Calculated properties

1. Ca2FeRu3Si2P2 [Iba2]: mBEEF (remark: doubtful: it includes the strain energy of another functional's geometry) energy relative to the ordered C2 structure -0.058 meV atom⁻¹
2. Ga2Al2PSb3 [P1], P1 order with 42% unlike pairs: HSE06 energy relative to the ordered C2 structure 9.591 meV atom⁻¹
3. HgZn2Cd2STe4 [#1], 50% unlike-species pairs, P1 ordering: PBEsol energy relative to the ordered C2 structure 10.76 meV atom⁻¹
4. CoAlCl6 [C2/c]: HSE06 (remark: doubtful: it includes the strain energy of another functional's geometry) energy relative to the ordered C2 structure 2.574 meV atom⁻¹
5. Mg2Cd2TeSe3 [Fmm2]: WC (remark: doubtful: it includes the strain energy of another functional's geometry) energy relative to the ordered C2 structure -0.167 meV atom⁻¹
6. Zn2Cd2S2SeTe [#42]: Stillinger-Weber (force field) energy relative to the ordered C2 structure 3.469 meV atom⁻¹
7. SrAu2GeS2Se2 [#18], 46% unlike-species pairs, P21212 ordering: WC (remark: doubtful: it includes the strain energy of another functional's geometry) energy relative to the ordered C2 structure 5.016 meV atom⁻¹
8. HfTi2Si3 [#2]: HSE06 (remark: doubtful: it includes the strain energy of another functional's geometry) energy relative to the ordered C2 structure -1.795 meV atom⁻¹
9. Cu2Ga2STe3 [#7], 42% unlike-species pairs, P1 ordering: PBEsol energy relative to the ordered C2 structure 8.066 meV atom⁻¹
10. Cd2Ge2PBi2As [#1], 50% unlike-species pairs, P1 ordering: r2SCAN energy relative to the ordered C2 structure -9.240 meV atom⁻¹
11. Zn2Ge2PAs3 [#1], ordered P1 structure: WC (remark: doubtful: it includes the strain energy of another functional's geometry) energy relative to the ordered C2 structure 34.46 meV atom⁻¹
12. Hf4TeSe3 [#9], 38% unlike-species pairs, Cc ordering: r2SCAN energy relative to the ordered C2 structure -10.58 meV atom⁻¹
13. Li2PbSnS2Se2 [#3], 44% unlike-species pairs, P2 ordering: HSE06 energy relative to the ordered C2 structure 5.593 meV atom⁻¹
14. Zn2Si2PSb2As [#1], 67% unlike-species pairs, P1 ordering: r2SCAN energy relative to the ordered C2 structure -26.32 meV atom⁻¹
15. La2Co2PbGe3Si2 [#45]: HSE06 (remark: doubtful: it includes the strain energy of another functional's geometry) energy relative to the ordered C2 structure -2.906 meV atom⁻¹
16. KAlSeS [#1]: TM (remark: doubtful: it includes the strain energy of another functional's geometry) energy relative to the ordered C2 structure -2.045 meV atom⁻¹
17. SrAg2GeS2Se2 [#18]: HSE06 energy relative to the ordered C2 structure 0.299 meV atom⁻¹
18. Zn2SnPbAs2Sb2 [#40]: PBEsol energy relative to the ordered C2 structure 6.362 meV atom⁻¹
19. Ag2HgGeSe2Te2 [#1], 67% unlike-species pairs, P1 ordering: HSE06 (remark: doubtful: it includes the strain energy of another functional's geometry) energy relative to the ordered C2 structure -5.634 meV atom⁻¹
20. YScN2 [#12]: WC (remark: doubtful: it includes the strain energy of another functional's geometry) energy relative to the ordered C2 structure -0.279 meV atom⁻¹
21. Mg2Sn2PAs3 [Cc]: PBEsol+D3(BJ) (remark: doubtful: it includes the strain energy of another functional's geometry) energy relative to the ordered C2 structure 34.39 meV atom⁻¹
22. Cu2HgSnSe2Te2 [#1], 67% unlike-species pairs, P1 ordering: LDA (remark: doubtful: it includes the strain energy of another functional's geometry) energy relative to the ordered C2 structure 2.479 meV atom⁻¹
23. Cu2CdGeSe2Te2 [#1], 67% unlike-species pairs, P1 ordering: r2SCAN energy relative to the ordered C2 structure 13.60 meV atom⁻¹
24. Ag2Al2STe3 [#1], 50% unlike-species pairs, P1 ordering: SevenNet-0 (machine-learned potential) energy relative to the ordered C2 structure 0.191 meV atom⁻¹
25. Hf3TaSiGe [Ama2]: HSE06 (remark: doubtful: it includes the strain energy of another functional's geometry) energy relative to the ordered C2 structure -1.267 meV atom⁻¹
26. Be2Ge2PSbAs2 [#6], 50% unlike-species pairs, P1 ordering: r2SCAN+rVV10 (remark: doubtful: it includes the strain energy of another functional's geometry) energy relative to the ordered C2 structure 59.12 meV atom⁻¹
27. Cu2ZnSnS2Se2 [#1], 50% unlike-species pairs, P1 ordering: optB88-vdW (remark: doubtful: it includes the strain energy of another functional's geometry) energy relative to the ordered C2 structure 3.373 meV atom⁻¹
28. AgCuAuI2Br2 [#40]: LDA (remark: doubtful: it includes the strain energy of another functional's geometry) energy relative to the ordered C2 structure 19.43 meV atom⁻¹
29. Cd3ZnTe2Se2 [#8], 50% unlike-species pairs, P1 ordering: HSE06 (remark: doubtful: it includes the strain energy of another functional's geometry) energy relative to the ordered C2 structure 2.296 meV atom⁻¹
30. Hg2Sn2AsSb3 [#38]: PBEsol+D3(BJ) (remark: doubtful: it includes the strain energy of another functional's geometry) energy relative to the ordered C2 structure 34.28 meV atom⁻¹
31. Mg2Ge2P3As [Amm2], P1 order with 50% unlike pairs: LDA (remark: doubtful: it includes the strain energy of another functional's geometry) energy relative to the ordered C2 structure 114.6 meV atom⁻¹
32. MgCdZnSe2S [#4]: PBEsol energy relative to the ordered C2 structure -1.687 meV atom⁻¹